Calculated properties

When the (100) surface plane of K₂PtH₄ (space group I4/mmm, #139) (8.5 Å thick film) is calculated with PBEsol, the electron affinity is 2.35 eV.
When the (112̄0) surface plane of In₂GaSbAs₂ (space group P3m1, #156) (6.6 Å thick film) is calculated with PBE+D3(BJ), the electron affinity is 4.39 eV.
When an atomically thin sheet of InGaSSe (space group R3m, #160) (1L) is calculated with PBE+D4 (remark: doubtful), the ionization potential is 5.99 eV.
When Ta₂TiC₃ (space group Immm, #71) is calculated with PET-MAD-S 1.6 (machine-learned potential), the volume is 10.8 Å³ per atom.